Pb3CdSeTe3 [Cm], (010) face, 4.4 Å thick film
functional: HISS
EA: 3.13 eV

Cs2OsCl5Br [I4mm], (100) face, 10.9 Å thick film
functional: r2SCAN meta-GGA
EA: 5.21 eV

Po3Bi2 [R-3m], sheet, 2 layers
functional: rev-vdW-DF2
EA: 4.80 eV

HfMo2O8, sheet
functional: HSE12
EA: 5.00 eV

YInSe3 [P21/m], (010) face, 6.2 Å thick film
functional: HSE12
EA: 3.16 eV

cesium selenide [Fdd2], (010) face, 4.8 Å thick film
functional: DFT-LDA
EA: 1.38 eV

PbN3Br [Pnma], (010) face, 8.4 Å thick film
functional: HISS
EA: 2.95 eV

CdSnZnO3 [P21/m], (010) surface, 8.8 Å film
functional: r2SCAN meta-GGA
EA: 4.11 eV

LaOH [R-3m], (11-20) surface, 10.0 Å film
functional: DFT (PBEsol)
EA: 1.35 eV

SrHgO2, (11-20) film, about 12 Å thick, with Cd for the outermost Hg
functional: HSEsol
EA: 1.88 eV

PbZnO2 [P4mm], sheet, 1 layer
functional: DFT-LDA
remark: doubtful
EA: 3.47 eV

RbBeF3 [P212121], (001) surface, 6.3 Å film
functional: HSE06 hybrid DFT
EA: 0.61 eV

ZrSi2O6 [C2/c], (001) face, 5.1 Å thick film
functional: r2SCAN+rVV10
EA: 3.50 eV

Hg3SSe2 [Cc], (010) face, 6.4 Å thick film
functional: DFT-LDA
EA: 4.78 eV

HgZnSSe [P2221], (110) face, 12.2 Å thick film
functional: HSE06 hybrid DFT
EA: 4.26 eV

CaIr2O6 [P-31m], (10-11) surface, 6.6 Å film
functional: r2SCAN+D3(BJ)-ATM
remark: doubtful: the cells may be in different spin or electronic states, so their differences needn't come from the stated change
EA: 5.32 eV